[harmonic transition-state theory on optB88-vdW//rev-vdW-DF2] loss of H from Ir(acac)(CO)₂* to give Ir(CH₃C(O)CC(CH₃)O)(CO)₂* and H* on Ir(111) precovered by Al at 11.2 per nm², 1.61 nm² cell, acac: acetylacetonate (remark: the same calculation in rev-vdW-DF2 missed its lab check on clean surfaces' barriers; the surface itself rearranges; a bond is so stretched that an adsorbate may be little more than its pieces; the layer rearranges into a higher form than its reference, and a lower one may exist; it may split as it lands; the barrier may be far too high, as the path may not begin at the reactant's lowest pose; the search may have missed a lower arrangement of the layer; the barrier may be too low, as DFT didn't follow the whole path; may be too fast, as any rise to the separated fragments isn't counted): log10 of the forward rate constant in s⁻¹ (200 °C) = 0.0, log10 of the forward rate constant in s⁻¹ (300 °C) = 2.1, log10 of the forward rate constant in s⁻¹ (400 °C) = 3.7
[r2SCAN] C at the Σ3 (112)[1-10] symmetric tilt grain boundary in bcc W, one solute atom per 0.74 nm² (remark: not checked against measurements): free-surface segregation energy from an interstitial site in bulk W (negative if bound) (solute left where the cleavage finds it) = -1.94 eV
[r2SCAN] cubic platinum dialuminide (Fm-3m, #225), nitrogen in an interstitial position, displacing one Pt atom from its lattice site (remark: not checked against measurements; a lower pair with a displaced host atom isn't counted): formation energy relative to that of N's most stable site (extreme Pt-rich limit, where a native defect costs no energy) = 0.00 eV, formation energy relative to that of N's most stable site (extreme Al-rich limit, where a native defect costs no energy) = 1.12 eV, formation energy relative to that of N's most stable site (chemical potentials midway between their two extremes) = 0.38 eV
[optB88-vdW//rev-vdW-DF2] dissociation of adsorbed HN(CH₃)₂ into N(CH₃)₂* and H* on Al-terminated ZrAl₃(110) (D0₂₃ structure) (remark: not checked against measurements): reaction energy (each species adsorbed separately) = -0.70 eV